Compound; Space group; Theory; Remark; E_f [eV/atom]
tetragonal PdRh₂Co₄Cr; P-4m2; PET-OMat-S (machine-learned potential); -; 0.05
tetragonal WLi₄O₅; I4; PBEsol; -; -2.24
triclinic Ta₆NbZr₃Si₈; P1; HSE06; doubtful: it includes the strain energy of another functional's geometry; -0.85
trigonal Re₃Si₂Te₆; P-31c; MS0; doubtful: it includes the strain energy of another functional's geometry; 0.41